At the DFT (PBEsol) level, CaCo2BP in I4mm shows a N(E) within ~0.2 eV of E<sub>F</sub> of 0.388 states/eV per atom, a G<sub>VRH</sub> of 81.65 GPa, an E<sub>Hill</sub> of 191.7 GPa, an elastic modulus C<sub>11</sub> of 281.2 GPa, an elastic modulus C<sub>12</sub> of 84.68 GPa and an elastic modulus C<sub>13</sub> of 54.85 GPa.
At the HSEsol level, Nb<sub>6</sub>RuSn in Pm-3 shows a theoretical VBM–CBM gap of 0.0 eV.